formula & space group & system & method & result \\
\hline
monoclinic Rh$_3$Cu$_6$InSn$_2$ & No. 12 & - & PBEsol & aggregate compressional wave velocity V$_P$ 5.054 km/s; transverse sound velocity v$_t$ of the polycrystalline aggregate 2.603 km/s; Debye temperature (elastic) 360.1 K \\
monoclinic Na$_2$YSbSe$_4$ & No. 10 & - & r2SCAN & avg. NN distance at the Se site (6 neighbors) 2.955 Å \\
trigonal Sc$_2$CF$_2$ & No. 164 & - & RPA@r²SCAN & E$_f$ -2.6 eV per atom \\
Cu2SiSeTe2 & Cmc21 & - & PET-OMat-S (machine-learned potential) & K$_0$ 54 GPa \\
rhombohedral InGa$_2$AlO$_6$ & No. 148 & +1.5% biaxial (0001) strain at constant perpendicular cell length & r2SCAN & energy relative to the unstrained structure 8.017 meV/atom; average in-plane stress (tensile positive) 7.902 GPa \\
NiAs-type AuSn & - & biaxially strained by +2.4% in the (0001) plane & WC & softest optical mode frequency at q = 0 (negative if unstable) 41.54 1/cm \\
hexagonal NbAl$_2$ & No. 191 & - & PBEsol & electronic density of states near the Fermi level (within about 0.2 eV) 0.602 states/eV per atom; average Fermi velocity 4.158 10⁵ m/s \\
Zr4Cu & I4/mmm & - & MACE-MPA-0 (machine-learned potential) & softest optical mode frequency at q = 0 (negative if unstable) 76.73 1/cm \\